Simulation summary

RuPSe (P2<sub>1</sub>/c), (001) plane strained biaxially by +2.25%, remaining dimensions unchanged / PET-OMat-S (machine-learned potential) / lowest q = 0 optical phonon frequency ν<sub>opt</sub> (minus sign if imaginary): 123.8 cm-1